DFT results

Crystal & Symmetry & System & Theory & Remark & Result & observed \\
\hline
trigonal GaBPAs & #156 & neutral interstitial Ga (Ga$_{\mathrm{i}}$), 36-atom supercell, referenced to the pure elements & PBEsol & - & ΔE$_{f}$ 2.0 eV & - \\
orthorhombic PdAuSn$_{8}$ & #21 & - & r2SCAN & doubtful: it includes the strain energy of another functional's geometry & formation energy -0.1 eV atom⁻¹ & - \\
trigonal SnGeSi & #156 & Bi-for-Ge substitution (BiGe) (next to 1 Ge and 3 Sn), 1 of 8 replaced & r2SCAN+SOC & doubtful: it includes the strain energy of another functional's geometry & ΔE$_{sub}$ 1.3 eV & - \\
(11$\bar{2}$0) trigonal Nb$_{2}$CN surface & #156 & 9.8-Å-thick slab & PBEsol & - & electron work function 3.9 eV & - \\
monoclinic ordered Ga$_{0.75}$Al$_{0.25}$P$_{0.25}$As$_{0.75}$ & #8 & - & r2SCAN & - & mean atomic volume 22 Å³/atom & - \\
orthorhombic Ca$_{6}$N$_{2}$AsP & #31 & - & HSE06+D3(BJ) & - & computed energy band gap 1.9 eV & - \\
monoclinic BiSb$_{5}$Te$_{9}$ & #8 & freestanding sheet, 2-layer slab & rev-vdW-DF2 & - & E$_{vac}$ − E$_{CBM}$ 4.6 eV & - \\
In2GaP3 & P3m1 & - & PBE0@PBE & - & computed direct gap E$_{g}$,dir 2.011 eV & - \\
rock-salt HfC & Fm-3m & - & PBE & - & formation energy -1.0 eV atom⁻¹ & formation enthalpy = -230.3 kJ/mol (B1, 298 K) \\
(100) orthorhombic TiNiSi$_{2}$ surface & #31 & 3.8-Å-thick slab & vdW-DF2 & doubtful: it includes the strain energy of another functional's geometry & surface energy per unit area 1.1 J m-2 & - \\
hexagonal WN & #186 & neutral C at an interstitial site (C$_{\mathrm{i}}$), 36-atom simulation cell & PBEsol & - & DOS within ~0.4 eV of E$_{F}$ 0.533 states/eV per atom & - \\
delta-MoN & P63mc & - & r2SCAN+rVV10 & - & DOS within ~0.4 eV of E$_{F}$ 0.363 states/eV per atom & - \\
orthorhombic TaMo & #65 & - & PBEsol & - & DOS within ~0.2 eV of E$_{F}$ 0.677 states/eV per atom; average Fermi velocity 6.870 10⁵ m/s & - \\
2H beta-GaSe & - & freestanding sheet, 1-layer-thick film & PBE+D3(BJ) & - & E$_{vac}$ − E$_{VBM}$ 5.8 eV & GaSe (phase not stated): ionisation energy = 5.4 eV \\
In$_{5}$GaSe$_{3}$Te$_{2}$S & - & freestanding sheet & PBEsol & doubtful & E$_{vac}$ − E$_{CBM}$ 4.0 eV & - \\
(0001) rh-In$_{2}$O$_{3}$ surface & - & 4.9-Å-thick slab & r2SCAN+rVV10 & - & E$_{vac}$ − E$_{VBM}$ 5.8 eV & In2O3 (Ia-3): ionisation energy = 8.15 eV \\
orthorhombic Hf$_{3}$Ge$_{3}$N$_{8}$ & #44 & C-for-N substitution (CN) (next to 2 Ge and 2 Hf), 1 of 16 replaced & PBEsol & - & total magnetic moment per cell 1 μB; largest local spin magnetic moment μ$_{spin}$ 0.327 μB & - \\
trigonal NbReSi & #157 & Ge-for-Si substitution (GeSi) (6-fold site), 1 of 9 replaced & PET-MAD-S 1.6 (machine-learned potential) & - & ΔE$_{sub}$ 0.9 eV & - \\
(010) orthorhombic CaMgF$_{4}$ surface & #65 & 14.3-Å-thick slab & HSE06@PBE & - & E$_{vac}$ − E$_{VBM}$ 10.1 eV & - \\
(0001) rhombohedral InCu$_{3}$O$_{2}$ surface & #166 & 6.5-Å-thick slab & PBEsol & - & E$_{vac}$ − E$_{VBM}$ 4.8 eV & - \\
orthorhombic HfPtGe$_{2}$ & #31 & - & PET-MAD-S 1.6 (machine-learned potential) & - & mean atomic volume 18 Å³/atom & - \\
(010) monoclinic Ge$_{2}$SiN$_{4}$ surface & #11 & 7.5-Å-thick slab & PET-MAD-S 1.6 (machine-learned potential) & - & surface energy per unit area 2.5 J m-2 & - \\
alpha-quartz GeO2 & P3221 & - & PBEsol0 & - & computed energy band gap 6.0 eV & band gap = 6.6 eV (hexagonal, quartz type) \\
orthorhombic AuCuAl$_{4}$ & #66 & - & WC & - & DOS within ~0.4 eV of E$_{F}$ 0.344 states/eV per atom & - \\
MgCd2Te3 & Imm2 & (010) surface, 20.6 Å film & PBEsol & - & E$_{vac}$ − E$_{CBM}$ 4.1 eV & - \\
rhombohedral ordered Mg$_{0.5}$Hg$_{0.5}$S & #160 & - & HSE06@PBE & - & computed direct gap E$_{g}$,dir 1.614 eV & - \\
rhombohedral ordered Mg$_{0.5}$Zn$_{0.5}$GeO$_{3}$ & #146 & - & PBE & - & formation energy -1.8 eV atom⁻¹ & - \\
(11$\bar{2}$0) trigonal LiAlS$_{2}$ surface & #156 & 9.4-Å-thick slab & PBEsol & - & surface energy per unit area 0.3 J m-2 & - \\
(110) zinc-blende InSb surface & - & 11.4-Å-thick slab & LDA & - & mean nearest-neighbour (NN) spacing 2.787 Å; film thickness (nucleus to nucleus) 9.686 Å; min. internuclear distance 2.769 Å & - \\
Sr4Te3Se & Pm-3m & - & PBEsol & - & average high-frequency dielectric constant 6.056; directionally averaged long-wavelength refractive index 2.461; linear birefringence (e-ray index minus o-ray index) 0.000 & - \\
orthorhombic MoReS$_{2}$Te$_{2}$ & #44 & neutral interstitial Te (Te$_{\mathrm{i}}$), 24-atom simulation cell & r2SCAN & - & largest atomic shift in the host crystal 1.219 Å & - \\
cubic Si$_{4}$GeC$_{3}$ & #215 & P-for-Si substitution (PSi), 12.5% P doping & PBEsol & - & lattice parameter a 4.648 Å; ⟨d$_{NN}$⟩ (dopant site, 4-fold coordination) 1.988 Å; relative change in mean atomic volume -1.047 % & - \\